Relaxed structures from a DFT study of these cases:
- MoO2Cl2 adsorbed on a full inhibitor layer of aniline (bound by aniline → C6H6N* + ½ H2; 2.7 per nm²) on bare W(110)
- the reaction MoO2Cl2 → MoOCl2* + O* at a full inhibitor layer of aniline (bound by aniline → C6H6N* + ½ H2; 2.7 per nm²) on bare W(110)
- the reaction [C6H6N]* + MoO2Cl2 → Cl* + [C6H6N]MoO2Cl* at a full inhibitor layer of aniline (bound by aniline → C6H6N* + ½ H2; 2.7 per nm²) on bare W(110)
- MoO2Cl2 adsorbed on a full inhibitor layer of aniline (bound by aniline → C6H6N* + ½ H2; 2.7 per nm²), less one molecule per cell, on bare W(110)
- the reaction MoO2Cl2 → MoO2Cl* + Cl* at a full inhibitor layer of aniline (bound by aniline → C6H6N* + ½ H2; 2.7 per nm²), less one molecule per cell, on bare W(110)

They can include metastable forms and reference structures, such as a clean host or a free molecule. Learned potentials proposed many of the starting structures, and made any amorphous part.

A slab (C18Cl2H18MoN3O2W84), relaxed in r2SCAN+rVV10 with the first 42 atoms held:
128
Lattice="12.9382 0 0 -5.9863 11.47 0 0 0 25" pbc="T T F"
W 3.862 0.273 6
W 11.586 0.819 6
W 6.373 1.365 6
W 1.159 1.912 6
W 8.883 2.458 6
W 3.669 3.004 6
W -1.545 3.55 6
W 6.179 4.096 6
W 0.965 4.643 6
W 8.69 5.189 6
W 3.476 5.735 6
W -1.738 6.281 6
W 5.986 6.827 6
W 0.772 7.374 6
W 8.497 7.92 6
W 3.283 8.466 6
W -1.931 9.012 6
W 5.793 9.558 6
W 0.579 10.104 6
W -4.635 10.651 6
W 3.09 11.197 6
W 0 0 8.235
W 7.724 0.546 8.235
W 2.51 1.092 8.235
W 10.235 1.639 8.235
W 5.021 2.185 8.235
W -0.193 2.731 8.235
W 7.531 3.277 8.235
W 2.317 3.823 8.235
W 10.042 4.37 8.235
W 4.828 4.916 8.235
W -0.386 5.462 8.235
W 7.338 6.008 8.235
W 2.124 6.554 8.235
W -3.09 7.101 8.235
W 4.635 7.647 8.235
W -0.579 8.193 8.235
W 7.145 8.739 8.235
W 1.931 9.285 8.235
W -3.283 9.832 8.235
W 4.441 10.378 8.235
W -0.772 10.924 8.235
W 3.877 0.272 10.439
W 0.751 7.38 10.449
W 3.288 8.452 10.441
W 0.59 10.106 10.423
W 3.117 11.166 10.418
W 11.596 0.842 10.469
W 6.356 1.364 10.459
W 1.167 1.914 10.522
W 8.892 2.464 10.478
W 3.645 3.009 10.481
W -1.529 3.568 10.464
W 6.203 4.084 10.467
W 0.971 4.639 10.51
W 8.676 5.214 10.452
W 3.462 5.743 10.477
W -1.763 6.282 10.477
W 5.997 6.821 10.468
W 8.485 7.92 10.486
W -1.937 9.016 10.479
W 5.809 9.552 10.516
W -4.624 10.657 10.5
W 7.846 0.531 12.573
W 10.229 1.653 12.633
W 4.854 4.864 12.627
W 2.096 6.567 12.646
W -0.572 8.257 12.586
W -3.274 9.852 12.62
W 4.419 10.414 12.58
W 2.641 1.075 12.701
W 5.029 2.149 12.654
W -0.198 2.772 12.698
W 7.493 3.271 12.695
W 9.996 4.356 12.658
W -0.39 5.595 12.733
W 7.337 5.999 12.722
W 4.637 7.615 12.72
W 7.092 8.74 12.684
W 1.942 9.252 12.674
W -0.686 10.931 12.704
W 12.834 0.025 12.814
W -3.118 7.096 12.756
W 2.259 3.901 12.86
O 10.993 3.053 13.942
N 6.287 2.133 14.359
N 2.622 5.574 14.416
C 6.646 0.737 14.54
N 1.023 3.059 14.456
C 4 5.966 14.599
C -5.013 10.324 14.62
C -3.674 11.013 14.596
C 8.068 0.483 14.74
C 1.053 1.665 14.712
O -0.504 5.383 14.727
C 2.501 10.547 14.689
C 2.339 1.006 14.825
C 4.924 4.868 14.811
Mo -2.345 5.371 14.827
C 0.133 9.794 14.751
C -0.343 11.174 14.841
C 6.342 5.183 14.857
C 6.809 6.53 14.918
C 4.405 7.331 14.894
C 5.821 7.615 14.851
C 1.562 9.468 14.853
C -0.166 0.984 15.026
H 7.975 9.288 14.967
H 3.527 10.365 15.035
H -2.887 10.481 15.133
C 6.758 11.052 15.074
H 6.093 2.625 15.231
H 0.548 3.631 15.154
H -0.533 9.039 15.174
H 8.663 1.208 15.291
H 11.904 1.567 15.305
H 4.539 3.996 15.331
H 7.015 4.443 15.275
H 2.038 5.586 15.251
Cl -2.856 7.648 15.3
H 6.106 8.538 15.341
H 3.722 8.011 15.385
H 3.058 1.434 15.517
H 7.706 6.714 15.495
H 1.832 8.608 15.455
H 5.913 10.532 15.506
H -1.185 11.422 15.48
Cl 9.319 4.396 16.535

A slab (C18Cl2H18MoN3O2W84), relaxed in r2SCAN+rVV10 with the first 42 atoms held:
128
Lattice="12.9382 0 0 -5.9863 11.47 0 0 0 25" pbc="T T F"
W 3.862 0.273 6
W 11.586 0.819 6
W 6.373 1.365 6
W 1.159 1.912 6
W 8.883 2.458 6
W 3.669 3.004 6
W -1.545 3.55 6
W 6.179 4.096 6
W 0.965 4.643 6
W 8.69 5.189 6
W 3.476 5.735 6
W -1.738 6.281 6
W 5.986 6.827 6
W 0.772 7.374 6
W 8.497 7.92 6
W 3.283 8.466 6
W -1.931 9.012 6
W 5.793 9.558 6
W 0.579 10.104 6
W -4.635 10.651 6
W 3.09 11.197 6
W 0 0 8.235
W 7.724 0.546 8.235
W 2.51 1.092 8.235
W 10.235 1.639 8.235
W 5.021 2.185 8.235
W -0.193 2.731 8.235
W 7.531 3.277 8.235
W 2.317 3.823 8.235
W 10.042 4.37 8.235
W 4.828 4.916 8.235
W -0.386 5.462 8.235
W 7.338 6.008 8.235
W 2.124 6.554 8.235
W -3.09 7.101 8.235
W 4.635 7.647 8.235
W -0.579 8.193 8.235
W 7.145 8.739 8.235
W 1.931 9.285 8.235
W -3.283 9.832 8.235
W 4.441 10.378 8.235
W -0.772 10.924 8.235
W 3.873 0.274 10.438
W 3.282 8.445 10.443
W 0.584 10.103 10.432
W 3.118 11.172 10.42
W 11.596 0.84 10.46
W 6.358 1.362 10.465
W 1.154 1.917 10.524
W 8.889 2.469 10.481
W 3.649 3.008 10.482
W -1.548 3.559 10.455
W 6.207 4.085 10.469
W 0.993 4.64 10.48
W 8.704 5.194 10.488
W 3.459 5.746 10.497
W -1.757 6.29 10.476
W 5.992 6.82 10.461
W 0.755 7.39 10.461
W 8.476 7.917 10.467
W -1.937 9.019 10.471
W 5.803 9.551 10.513
W -4.628 10.659 10.491
W 7.851 0.529 12.591
W 10.281 1.669 12.581
W 4.849 4.861 12.631
W -0.467 5.454 12.582
W 1.969 9.285 12.639
W -3.275 9.834 12.605
W 4.422 10.402 12.586
W 2.643 1.059 12.706
W 5.034 2.163 12.652
W -0.152 2.758 12.683
W 7.509 3.271 12.695
W 7.324 6.002 12.68
W 2.067 6.595 12.725
W -3.12 7.14 12.74
W 4.619 7.613 12.723
W -0.555 8.278 12.673
W 7.101 8.75 12.676
W -0.684 10.915 12.711
W 12.814 0.011 12.828
W 2.29 3.881 12.839
W 10.017 4.332 12.766
O 0.108 6.853 14.034
N 6.308 2.148 14.353
N 1.041 3.065 14.442
N 2.685 5.527 14.424
C 6.633 0.747 14.548
C 4.055 5.944 14.62
C -5.059 10.338 14.613
C -3.707 11.002 14.58
C 1.051 1.666 14.669
C 2.437 10.506 14.702
C 8.044 0.453 14.757
C 2.33 0.99 14.822
C 5.002 4.871 14.825
Mo -1.658 5.894 14.774
O -2.903 7.226 14.764
C 5.838 7.635 14.842
C 1.464 9.45 14.834
C 0.039 9.828 14.789
C 6.415 5.219 14.883
C 6.847 6.571 14.916
C 4.423 7.321 14.897
C -0.382 11.221 14.856
C -0.19 1.024 15.007
H 7.922 9.302 14.961
H 3.45 10.292 15.062
H -2.925 10.441 15.102
C 6.715 11.084 15.065
H 6.098 2.644 15.219
H 0.67 3.629 15.212
H 8.656 1.158 15.312
H 11.915 1.63 15.346
H 4.633 3.986 15.333
Cl 9.864 4.009 15.302
H 7.106 4.486 15.288
H 2.091 5.546 15.257
H 6.1 8.567 15.328
H -0.642 9.123 15.264
H 7.799 6.789 15.388
H 3.731 7.977 15.41
H 1.711 8.567 15.415
H 4.749 0.038 15.457
H 3.024 1.404 15.548
H 5.876 10.578 15.525
Cl -0.187 5.19 16.557

A slab (C18Cl2H18MoN3O2W84), relaxed in r2SCAN+rVV10 with the first 42 atoms held:
128
Lattice="12.9382 0 0 -5.9863 11.47 0 0 0 25" pbc="T T F"
W 3.862 0.273 6
W 11.586 0.819 6
W 6.373 1.365 6
W 1.159 1.912 6
W 8.883 2.458 6
W 3.669 3.004 6
W -1.545 3.55 6
W 6.179 4.096 6
W 0.965 4.643 6
W 8.69 5.189 6
W 3.476 5.735 6
W -1.738 6.281 6
W 5.986 6.827 6
W 0.772 7.374 6
W 8.497 7.92 6
W 3.283 8.466 6
W -1.931 9.012 6
W 5.793 9.558 6
W 0.579 10.104 6
W -4.635 10.651 6
W 3.09 11.197 6
W 0 0 8.235
W 7.724 0.546 8.235
W 2.51 1.092 8.235
W 10.235 1.639 8.235
W 5.021 2.185 8.235
W -0.193 2.731 8.235
W 7.531 3.277 8.235
W 2.317 3.823 8.235
W 10.042 4.37 8.235
W 4.828 4.916 8.235
W -0.386 5.462 8.235
W 7.338 6.008 8.235
W 2.124 6.554 8.235
W -3.09 7.101 8.235
W 4.635 7.647 8.235
W -0.579 8.193 8.235
W 7.145 8.739 8.235
W 1.931 9.285 8.235
W -3.283 9.832 8.235
W 4.441 10.378 8.235
W -0.772 10.924 8.235
W 3.876 0.27 10.441
W 3.284 8.443 10.442
W 0.577 10.097 10.441
W 3.12 11.183 10.426
W 11.593 0.838 10.451
W 6.366 1.368 10.479
W 1.155 1.913 10.517
W 8.885 2.464 10.504
W 3.654 3.006 10.475
W -1.552 3.551 10.455
W 6.201 4.081 10.462
W 1.002 4.639 10.474
W 8.697 5.186 10.491
W 3.47 5.745 10.49
W -1.748 6.302 10.46
W 5.993 6.816 10.461
W 0.762 7.387 10.45
W 8.473 7.92 10.464
W -1.936 9.015 10.483
W 5.8 9.554 10.511
W -4.629 10.655 10.491
W -0.442 5.443 12.55
W 7.832 0.479 12.635
W 10.253 1.686 12.626
W 4.857 4.857 12.626
W 1.966 9.297 12.63
W -3.297 9.85 12.597
W 4.416 10.423 12.585
W 2.631 1.064 12.699
W 5.035 2.165 12.655
W -0.148 2.754 12.667
W 10.075 4.442 12.699
W 7.317 6.004 12.682
W 2.058 6.607 12.717
W -3.172 7.132 12.73
W 4.617 7.619 12.717
W -0.558 8.235 12.735
W 7.082 8.755 12.675
W -0.694 10.905 12.715
W 12.801 0.011 12.814
W 7.542 3.235 12.774
W 2.314 3.869 12.814
O 0.34 6.735 13.992
N 6.232 2.099 14.38
N 1.032 3.112 14.432
N 2.731 5.481 14.384
C 6.53 0.689 14.56
C 4.085 5.932 14.599
C -5.099 10.374 14.611
C -3.747 11.035 14.579
C 1.031 1.714 14.668
Cl 9.416 3.166 14.681
Mo -1.58 6.343 14.666
O -3.09 7.411 14.738
C 7.93 0.37 14.795
C 2.299 1.023 14.819
C 5.055 4.886 14.826
C 5.8 7.678 14.849
C 1.335 9.387 14.845
C -0.087 9.782 14.799
C 2.311 10.429 14.771
C 6.455 5.275 14.916
C 6.833 6.641 14.925
C 4.398 7.321 14.887
C -0.491 11.179 14.869
C -0.218 1.074 14.979
H 7.884 9.339 14.964
C 6.677 11.132 15.048
H 3.315 10.205 15.138
H -2.972 10.467 15.1
H 0.605 3.676 15.172
H 2.142 5.479 15.219
H 11.883 1.68 15.305
H 6.074 2.604 15.252
H 4.696 3.995 15.33
H 7.157 4.57 15.346
H 6.035 8.617 15.335
H -0.785 9.095 15.278
H 4.631 0.009 15.448
H 8.529 1.055 15.376
H 7.794 6.902 15.354
H 3.68 7.945 15.406
H 1.572 8.475 15.382
H 3.006 1.436 15.532
H 5.829 10.64 15.507
Cl -0.743 5.07 16.505
